At the LDA level, the (001) surface of NiSbS (P213) (5.9 Å film) shows a D(E) averaged from about 0.2 eV below to about 0.2 eV above EF of 0.639 states/eV per atom.